{"formula": "La3Ti4O12", "sg": "Amm2", "case": "neutral La vacancy (site 1 of 3), 38-atom cell, from the pure elements", "xc": "r2SCAN meta-GGA", "ΔEf [eV]": 7.71}
{"formula": "Hf3Ta2C5", "sg": "C2/m", "case": "neutral Hf-on-Ta antisite, 30-atom cell, from the pure elements", "xc": "DFT-LDA", "remark": "doubtful: it includes the strain energy of another functional's geometry", "ΔEf [eV]": -0.80}
{"formula": "In3Al3PSb5", "sg": "P3m1, No. 156", "case": "neutral point defect P_Al (site 2 of 3), supercell size: 36 atoms, reference: pure elements", "xc": "HSE06 hybrid DFT", "remark": "doubtful: it includes the strain energy of another functional's geometry", "ΔEf [eV]": 2.22}
{"formula": "BaMg6Zn4", "sg": "P-6m2, No. 187", "case": "neutral point defect V_Mg (11-fold site), supercell size: 33 atoms, reference: pure elements", "xc": "SevenNet-0 (machine-learned potential)", "ΔEf [eV]": 0.89}